- cubic Y2O3 [No. 206], zirconium–fluorine defect pair (Zr_Y–F_O), charge +1, spin 1/2, on the Y site with 6 O at a mean 2.28 Å, about C1 symmetry, nucleus: O with 1 Zr at 2.06 Å and 3 Y at 2.27 to 2.33 Å, 2.06 Å from the atom with the most spin: PBEsol on HSE06 geometries isotropic ¹⁷O hyperfine constant A_iso -10.1 MHz, anisotropic part b of the ¹⁷O hyperfine interaction (A∥ = a_iso + 2b) -5.43 MHz, ¹⁷O quadrupole coupling constant 1.07 MHz, net unpaired spin inside the atomic Voronoi polyhedron 0.069 electrons
- indium aluminum arsenide In3AlAs4 [No. 215], bromine replacing arsenic, an ordered alloy: HSE06 + a hydrogenic model with r2SCAN's band mass (remark: spin-orbit coupling matters here, and is left out) trap level E_t − E_v (2+/+) 1.02 eV, trap depth E_c − E_t (2+/+) 0.02 eV, trap level E_t − E_v (+/0) 1.04 eV, trap depth E_c − E_t (+/0) 0.00 eV
- bare anatase TiO2(101), reaction SiCl4 → SiCl3* + Cl* (dissociative adsorption), 1.16 nm² cell: transition-state theory on rev-vdW-DF2//r2SCAN+rVV10 (remark: r2SCAN+rVV10 missed its lab check on barriers; a barrierless path may exist) log10 of the reaction rate per free site (s⁻¹) from the gas phase at 1 Torr and 100 °C 4.1, log10 of the reaction rate per free site (s⁻¹) from the gas phase at 1 Torr and 200 °C 3.5, log10 of the reaction rate per free site (s⁻¹) from the gas phase at 1 Torr and 300 °C 3.1, log10 of the reaction rate per free site (s⁻¹) from the gas phase at 1 Torr and 400 °C 2.9, log_10 k(100 °C) for barrier crossing by the adsorbed reactant (k in s⁻¹) 8.7, log_10 k(200 °C) for barrier crossing by the adsorbed reactant (k in s⁻¹) 9.4
- As-doped wurtzite GaN (4.17% anion substitution), stress-free, Ga48N46As2 cell: HSE06 (remark: not checked against measurements) stiffened longitudinal acoustic velocity along c 7.98 km s⁻¹
- glassy ZrF4, reaction Zr* + 4 F* + 4 Sn(acac)2(g) → Zr vacancy + Zr(acac)4(g) + 4 SnF(acac)(g) at a top Zr atom (originally bonded to 6 F), 1.39 nm² cell: HSE06-D3(BJ)//r2SCAN+rVV10 (remark: r2SCAN+rVV10 missed its lab check on which materials etch; one site of one small amorphous model) overall ΔE per removed atom 1.99 eV
- amorphous In-Ga-Zn oxide (In:Ga:Zn = 2:1:3), O atom (bonded to 2 In, 1 Ga and 1 Zn; 3.01 Å from the defect) at an O vacancy (charge +2; the missing O was bonded to 2 In and 2 Zn; nearest metals Zn at 2.1 Å, In at 2.3 Å, In at 2.3 Å, Zn at 2.4 Å and Zn at 3.5 Å): r²SCAN (remark: not checked against measurements; a learned potential made the glass; without the cell's charged background, about 0.2 eV higher per unit of positive charge; with the core hole its sign may differ) O 1s XPS binding energy shift (initial-state approximation) referenced to the mean of all O sites in the defect-free film 0.27 eV, ΔE_B(O 1s, initial state) with respect to the same site in the defect-free cell 0.57 eV
- Ga2O3 in the amorphous phase, Ga atom (bonded to 4 O; 3.55 Å from the defect) at interstitial H (charge -1; as H on metal; nearest metals Ga at 1.6 Å, Ga at 2.0 Å, Ga at 3.1 Å, Ga at 3.6 Å and Ga at 3.6 Å): LAK on r2SCAN geometries (remark: such values missed their lab check; a learned potential made the glass; usually not the lowest form at this charge; the sign means little, as η is near 1) ⁷¹Ga quadrupole coupling constant (C_Q) -22.4 MHz
- interstitial Cl in amorphous In-Ga oxide (In:Ga = 2:1), mean over sites, Fermi level at the conduction band minimum, against ½Cl2: r²SCAN (remark: a learned potential made the glass; not checked against measurements) charged-state formation energy (q = -1) -0.39 eV
- H2 on Rh(211) with 2.2 hfac nm⁻² preadsorbed, 1.78 nm² cell, hfac: hexafluoroacetylacetonate: optB88-vdW//rev-vdW-DF2 (remark: the same calculation in rev-vdW-DF2 missed its lab check on clean surfaces; it may split as it lands; the search may have missed a lower arrangement of the layer; the clean surface's cell may differ in width) change in adsorbate binding energy from the clean surface (positive = weakened, negative = strengthened) 0.29 eV
- one additional F atom incorporated in an amorphous Ru80P20 matrix, in one cell, at the most stable site, with nearby atoms Ru 2.06, Ru 2.11, Ru 2.51, Ru 2.61 Å away, without zero-point energy: RPBE on rescaled r2SCAN geometries (remark: not checked against measurements; a learned potential made the glass) energy of solution per solute atom at the most favorable site with respect to gas-phase F2 -0.61 eV
- bare Al(111), reaction W(CO)5* → W(CO)4* + CO* (further dissociation; following W(CO)6 → W(CO)5* + CO*; the grafted W is bonded to three Al of the surface), 1.10 nm² cell: rev-vdW-DF2//r2SCAN+rVV10 (remark: not checked against measurements) activation energy 0.56 eV, reverse activation energy 0.00 eV
- fluorinated (10-10) facet of wurtzite-phase ZnO carrying 11.9 F per square nanometre, ligand transfer F* + SiF3Cl → Cl* + SiF4, which hands Cl to a top Zn atom (originally bonded to 4 F and 1 O), 1.34 nm² cell: RPBE//r2SCAN+rVV10 (remark: r2SCAN+rVV10 missed its lab check on barriers; a higher saddle may lie on the way; other bonds change too; the saddle covers only a later part of the step; the saddle covers only part of the step; the saddle may be that of another motion; the surface is metastable, as it has a lower form) transition-state energy relative to the adsorbed products 1.28 eV